Simulation summary

crystal, symmetry, case, method, remark, result
NiAg5In4, "C2/m, no. 12", +1.2% (001) biaxial strain, HSEsol, doubtful, energy relative to the unstrained cell 1.963 meV/atom
LiS, "P6_3/mmc, no. 194", +3% (0001) biaxial strain, DFT-PBEsol, -, "energy relative to the unstrained cell 8.241 meV/atom; mean in-plane stress, positive in tension 2.798 GPa"
Ge4Sb2S7, "R-3m, no. 166", "[1-100] axis strained by -3%, remaining dimensions unchanged", rev-vdW-DF2, -, "energy relative to the unstrained cell 7.371 meV/atom; uniaxial stress, positive in tension -3.608 GPa"
Na4TeO5, "I4, no. 79", -0.5% (110) biaxial strain, DFT (r2SCAN), -, "energy relative to the unstrained cell 0.233 meV/atom; mean in-plane stress, positive in tension -0.599 GPa"